DFT results

CdHgPCl (Pmm2) was studied in PBE, where its longest Hg–X distance (X = first-shell neighbor) equals 2.442 angstrom.
CdHgBe3Se5 (Imm2) (+1.2% uniaxial strain along [100]) was studied in PBE, where its longest Hg–X distance (X = first-shell neighbor) equals 2.671 angstrom and its ⟨ε⊥⟩ equals -0.300 %.